compound & symmetry & case & theory & remark & result \\
\hline
silicon & - & O substitutional, -1 charge state, spin 1/2, O relaxed to an interstitial-like position next to its vacated site & r2SCAN + T-matrix & not checked against measurements; leaves out scattering by the defect's spin or reorientation & phonon frequency at the scattering resonance 2.9 THz \\
reaction 1/2 [RhCl(PF3)2]2(g) + 1/2 HCHO(g) → Rh(s) + 2 PF3(g) + 1/2 CO(g) + HCl(g) & - & - & RPBE//rev-vdW-DF2 & this method missed its lab check, putting depositions too far uphill & electronic energy of reaction 1.08 eV; Gibbs reaction energy at 200 °C, all gases at 1 bar each -0.98 eV; Gibbs reaction energy at 300 °C, all gases at 1 bar each -1.36 eV; Gibbs reaction energy at 400 °C, all gases at 1 bar each -1.73 eV \\
adsorption structure of NH2 on bare, non-hydroxylated β-Si3N4(0001) & - & molecular adsorption, coverage 0.67 nm⁻² & r2SCAN+rVV10 & the surface is metastable, as it has a lower form & shortest bond from adsorbate N to surface Si 1.69 angstrom; shortest N-H···N hydrogen bond length, from the adsorbate's H to the acceptor 2.31 angstrom; largest change in N–H bond distance upon adsorption -0.014 angstrom \\
a-HfO2 with an OH site density of 6.7 sites/nm² & - & reaction O-[C6H11]* + Ru(EtCp)2 → O-Ru(EtCp)* + [C6H11]EtCp (Ru(EtCp)2 = bis(ethylcyclopentadienyl)ruthenium) at a full inhibitor layer of 3-hexyne (bound by hexyne + H* → C6H11*; 2.5 per nm²), less one molecule per cell,, A = 1.19 nm² per cell & ωB97M-V//r2SCAN+rVV10 & not checked against measurements; crowded by its periodic images; one patch of a glass that a learned potential made & surface reaction barrier starting from the adsorbed state 3.92 eV \\
low-density a-InGaZnO4 (ρ = 5.24 g/cm³) & - & Ga atom (bonded to 4 O; 2.33 Å from the defect) at interstitial H (charge -1; as a hydroxyl; nearest metals Ga at 2.3 Å, Zn at 2.6 Å, Ga at 2.7 Å, Ga at 3.0 Å and In at 3.6 Å) & LAK on r2SCAN geometries & such values missed their lab check; a learned potential made the glass; metals trap two of the electrons, and in HSE06 such forms are almost never as stable as charge +1 & ⁷¹Ga quadrupolar coupling constant C_Q 15.0 MHz \\
hydroxylated monoclinic ZrO2(-111), with 4.5 bridging OH per nm² & - & HfCl4 adsorbed on a full inhibitor layer of (dimethylamino)trimethylsilane (bound by SiMe3(NMe2) + H* → SiC3H9* + C2H7N; 3.0 per nm²), less one molecule per cell,, 1.33 nm² cell & r2SCAN+rVV10 & - & nearest-neighbor distance from the molecule's Cl to surface Zr 2.57 angstrom; nearest-neighbor distance from the molecule's Hf to surface O 2.02 angstrom; vertical position of the precursor's Hf atom relative to the topmost non-hydrogen atom of the unperturbed layer, positive above -2.0 angstrom; net molecular charge in the adsorbed state (Bader partitioning) -0.15 e \\
SrPdGe3 & I4mm & r2SCAN structure & r2SCAN+SOC + Boltzmann transport with a constant relaxation time & the same calculation in r2SCAN missed its lab check on Hall coefficients for a constant mean free path; a component's sign depends on the scattering that is assumed & ordinary R_H at 295 K (H ∥ a, low-field limit, negative if electron-like) 2.01 ×10⁻¹⁰ m³/C; weak-field ordinary Hall constant at 295 K for a c-axis field (positive if hole-like) 3.36 ×10⁻¹⁰ m³/C; directional mean of the ordinary Hall coefficient for ω_cτ ≪ 1 at 295 K (R_H < 0 for electrons) 2.46 ×10⁻¹⁰ m³/C \\
splitting of chemisorbed TaI3 into adsorbed TaI2 and an iodine adatom on Al-terminated Al3Ta(110) & - & - & harmonic transition-state theory on optB88-vdW//rev-vdW-DF2 & the same calculation in rev-vdW-DF2 missed its lab check on barriers & decadic logarithm of the forward rate coefficient in s⁻¹ at 200 °C 8.5; decadic logarithm of the forward rate coefficient in s⁻¹ at 300 °C 9.2; decadic logarithm of the forward rate coefficient in s⁻¹ at 400 °C 9.6; log10 of the reverse reaction rate per site in s⁻¹ at unit coverages and 300 °C 8.7 \\
a-SiO2 with an OH site density of 4.1 sites/nm² & - & reaction OH* + OctSH → C8H17S* + H2O (OctSH = 1-octanethiol), supercell area 2.90 nm², p_gas = 10 Pa & transition-state theory on r2SCAN+rVV10 & not checked against measurements; one patch of a glass that a learned potential made; the slab has a lower form & Arrhenius activation energy for desorption of the gaseous product at 250 °C 0.47 eV; log10 of the prefactor of desorption of the gaseous product in s⁻¹ at 250 °C 15.4; common logarithm of k_des in s⁻¹ for the volatile product at 250 °C 10.9 \\
unmodified copper (100) & - & ordered monolayer of the thiol C6H6S (R-SH → RS* + ½ H2, R = phenyl) & rev-vdW-DF2 & not checked against measurements; without the metal adatoms that real thiolates bind; a small difference, which magnifies errors & ΔE per added molecule (3.94 → 4.51 molecules/nm², ΔE < 0 favorable) -1.5 eV; ΔE per added molecule (4.51 → 5.26 molecules/nm², ΔE < 0 favorable) -1.3 eV \\
gas-phase reaction Hf(CH3O)(MeCp)2(CH3) + SiH3NHSiH3 → Hf(N(SiH3)2)(MeCp)2(CH3) + CH3OH & - & second reactant: a molecular model of an imide bridge; surface modeled: silicon nitride & ωB97M-V//ωB97X-D3(BJ) & not checked against measurements & enthalpy change from reactants to products at 298 K 39.6 kJ/mol; ΔG_rxn (100 °C, 1 bar) 57.2 kJ/mol; ΔG_rxn (200 °C, 1 bar) 61.0 kJ/mol; ΔG_rxn (300 °C, 1 bar) 64.8 kJ/mol; ΔG_rxn (400 °C, 1 bar) 68.3 kJ/mol \\
CH3CH2C(O)CHCCHC + O → CH3CHC(O)CHCCHC + OH reaction with all species adsorbed on Ru(0001) & - & - & rev-vdW-DF2 & not checked against measurements & ΔE_rxn (species adsorbed separately) 0.46 eV \\
P63mc phase of ZnO incorporating 2.6×10²¹ Nb atoms per cm³ in place of 6.25% of its Zn atoms & - & neutral dopants in a periodic supercell, undoped r2SCAN lattice parameters, without SOC & DFT-r2SCAN & not checked against measurements & Fermi energy measured from the bottom of the conduction band in the dopant-free host with as many added electrons and a uniform neutralizing background 1.785 eV \\
cleavage of the In–O bond by NH3 in water for the In(OH)2(H2O)-OIn(OH)2(H2O) cluster model of In2O3 & - & microsolvated by 3 extra waters, 1 mol/L etchant, metal binds the entering ligand first & LC-ωPBE-D3(BJ)/SMD//B3LYP-D4 & this method missed its lab check; the change with temperature is unreliable; the metal has fewer neighbors than in many solids, so may react far more easily than its film; the metal may hold too few waters; ωB97M-V's barriers on metals are below measured ones; forms with a further bridge, which can be much lower, were left out & log10 of the per-bond transition state theory rate in s⁻¹ at 80 °C in 1 M etchant 6.6 \\
the gas-phase dissociative electron attachment e⁻ + 1,3-C4H6 → CH2CHCHCH⁻ + H & - & parent molecule: 1,3-butadiene & ωB97M-V//ωB97X-D3(BJ) & not checked against measurements & thermochemical threshold at 0 K 3.62 eV \\
the gas-phase dissociation HfHF⁺ → HfF⁺ + H & - & - & ωB97M-V//ωB97X-D3(BJ) & not checked against measurements; spin-contaminated & energy change on dissociation at 0 K 2.58 eV \\
an extra Ag atom in amorphous Ta4N & - & relaxed from the largest voids, mean over sites & PBEsol on r2SCAN geometries & the same calculation in r2SCAN missed its lab check; a learned potential made the glass; other atoms move most in some hops; single hops understate the barrier to diffusion & lowest barrier for a single hop 2.12 eV; dissolution energy at the saddle point of the lowest-barrier hop, relative to bulk Ag 2.97 eV \\
gas-to-solid reaction forming one Mo(s) from MoCl4(g) and 4/3 NH3(g), with 2/3 N2(g) and 4 HCl(g) as by-products & - & - & rev-vdW-DF2 & this method missed its lab check, putting depositions too far uphill & electronic energy of reaction 1.59 eV; Gibbs reaction energy at 200 °C, all gases at 1 bar each -0.12 eV; Gibbs reaction energy at 300 °C, all gases at 1 bar each -0.39 eV; Gibbs reaction energy at 400 °C, all gases at 1 bar each -0.67 eV \\
gas-phase reaction GeCl3(OSiH3) → GeCl2(OSiH3) + Cl & - & - & r2SCAN-D4//PBE0-D3(BJ) & - & bond dissociation enthalpy, ΔH_298 369.5 kJ/mol \\
surface reaction Rh(CH3)(CO)2_ads → Rh(CO)2_ads + CH3_ads at the Al/Rh-terminated (110) surface of RhAl & - & - & harmonic transition-state theory on RPBE//rev-vdW-DF2 & - & decadic logarithm of the forward rate coefficient in s⁻¹ at 200 °C 5.9; decadic logarithm of the forward rate coefficient in s⁻¹ at 300 °C 7.0; decadic logarithm of the forward rate coefficient in s⁻¹ at 400 °C 7.7; log10 of the reverse reaction rate per site in s⁻¹ at unit coverages and 300 °C 4.5 \\
beta-gallium oxide & C2/m & N replacing O paired with N replacing O, charge 0, on the O site with 3 Ga at 1.84 to 1.94 Å, atom: Ga with 3 O at 1.84 to 1.87 Å and 1 N at 1.94 Å, 1.9 Å from the defect & r2SCAN ΔSCF & such values missed their lab check, which had only other elements & gallium 2p core-electron binding energy minus its value at the same site in the defect-free lattice -0.08 eV; Ga 2p XPS chemical shift vs. the mean of all gallium sites in the defect-free crystal -0.03 eV; initial-state term of ΔE_B(Ga 2p) (defective minus perfect crystal, same site) 0.09 eV; ΔE_B(Ga 2p) due to final-state effects (vs. the same site in the pristine host) -0.17 eV \\
NH2 on Se's site in free-standing monolayer 2H-MoSe2 & - & - & DFT-HSE06 & a charge is only barely stable; such values missed their lab check & (0/-1) acceptor level above the valence band 1.96 eV; (0/-1) acceptor level below the conduction band 0.02 eV; (0/-1) transition level referenced to vacuum -3.77 eV \\
Er-substituted polar orthorhombic Hf0.5Zr0.5O2 with Er on 6.25% of cation sites and 1.56% of the O sites vacant to compensate it & - & ε_biax = 0%, (111) film, one Hf15Zr15Er2O63 SQS, monodomain, axes: 1 long, 3 along P (P = 0 in fluorite) & DFT (LDA) & not checked against measurements & elastic modulus C44 85 GPa; elastic modulus C55 85 GPa; elastic modulus C66 121 GPa \\
4H-SiC(0001), with one OH on each top Si atom & - & band of the rock of CH3 bonded to Si (mixed with the Si-O stretch of OH bonded to Si; the highest in wavenumber of 3 such; 4 modes per cell) at the reacting site after the step O-H* + SiMe3(NMe2) → O-SiMe3* + HNMe2, 1.0 nm² cell & rev-vdW-DF2 & not checked against measurements; an idealized termination; the product may have lower forms & integrated IR absorption intensity per cell, polarised along the surface normal 60 km/mol \\